DFT results

Q: What does OFR2 give for NbVRh<sub>2</sub>In in No. 107 (remark: doubtful: it includes the strain energy of another functional's geometry)?
A: The energy of mixing from V2Rh2In and Nb2Rh2In in the I4/mmm structure is 15.16 meV/atom.